DFT results

According to DFT (r2SCAN), NiRu2IrAl4 (space group R-3m) has a ΔE$_f$ of -0.86 eV atom⁻¹. At the DFT (r2SCAN) level, RuCoFeGe (space group F$\bar{4}$3m, no. 216) shows a ΔE$_f$ of -0.20 eV atom⁻¹. At the DFT (r2SCAN) level, MnLa$_2$C$_2$ (space group C2/m, no. 12) shows a ΔE$_f$ of -0.18 eV atom⁻¹. At the DFT (r2SCAN) level, RhCoFe (space group I4mm, no. 107) shows a ΔE$_f$ of -0.15 eV atom⁻¹. At the r2SCAN+rVV10 level, ReCO4N3H6 (space group P-1) shows a ΔE$_f$ of -0.86 eV atom⁻¹. According to DFT (r2SCAN), Ga$_4$PtIrSc$_2$ (space group Amm2, no. 38) has a ΔE$_f$ of -0.88 eV atom⁻¹. At the DFT (r2SCAN) level, BaLaCdNbO6 (space group P1) shows a ΔE$_f$ of -2.93 eV atom⁻¹. At the r2SCAN+rVV10 level, RbTlSiSe3 (space group C2/m) shows a ΔE$_f$ of -0.86 eV atom⁻¹. At the DFT (r2SCAN) level, Nb4Fe5Zn (space group P4/mmm) shows a ΔE$_f$ of 0.07 eV atom⁻¹. According to DFT (r2SCAN), Ni$_3$Nb$_2$Si (space group P6$_3$/mmc, no. 194) has a ΔE$_f$ of -0.50 eV atom⁻¹. At the DFT (r2SCAN) level, Zn$_2$Au$_3$Li$_3$ (space group Immm, no. 71) shows a ΔE$_f$ of -0.45 eV atom⁻¹. According to DFT (r2SCAN), InZnIr$_2$ (space group Fm$\bar{3}$m, no. 225) has a ΔE$_f$ of -0.17 eV atom⁻¹. At the r2SCAN+rVV10 level, Cu2LiRb3Br8 (space group P-3m1, trigonal) shows a ΔE$_f$ of -1.23 eV atom⁻¹. According to DFT (r2SCAN), Ni$_2$HfMg (space group P4/mmm, no. 123) has a ΔE$_f$ of -0.31 eV atom⁻¹. At the DFT (r2SCAN) level, SrRu(BO3)2 (space group R-3) shows a ΔE$_f$ of -2.33 eV atom⁻¹. According to DFT (r2SCAN), Cu$_2$Sr$_6$N (space group P2$_1$/c, no. 14) has a ΔE$_f$ of -0.19 eV atom⁻¹. At the DFT (r2SCAN) level, RuMo$_3$ (space group Pm$\bar{3}$n, no. 223) shows a ΔE$_f$ of 0.06 eV atom⁻¹. According to DFT (r2SCAN), NpSc$_2$PbO$_8$ (space group Cmmm, no. 65) has a ΔE$_f$ of -2.83 eV atom⁻¹. At the DFT (r2SCAN) level, FeMgB$_4$ (space group Pbam, no. 55) shows a ΔE$_f$ of -0.22 eV atom⁻¹. At the DFT (r2SCAN) level, Pt$_2$Mg$_4$LaSr (space group Amm2, no. 38) shows a ΔE$_f$ of -0.69 eV atom⁻¹. At the DFT (r2SCAN) level, ZnAu$_6$Mg$_5$ (space group Immm, no. 71) shows a ΔE$_f$ of -0.55 eV atom⁻¹. According to DFT (r2SCAN), ZrTi3Sb2As2 (space group P3m1) has a ΔE$_f$ of -0.92 eV atom⁻¹. At the DFT (r2SCAN) level, Mn3Sn (space group Pmmn) shows a ΔE$_f$ of -0.04 eV atom⁻¹. At the r2SCAN+rVV10 level, TlLaTeS (space group R-3m) shows a ΔE$_f$ of -1.56 eV atom⁻¹.